## 4H-SiC (space group P63mc), started as P63mc (form 1)
DFT-LDA results
energy relative to the P3m1 structure: -548.9 meV/atom